First-principles data

crystal  space group  method  density of states within about 0.2 eV of the Fermi level [states/eV per atom]  spin polarisation near the Fermi level [%]  largest spin moment on one atom [μB]
UAgGa  P63/mmc, #194  SCAN+rVV10  1.050  62.39  2.966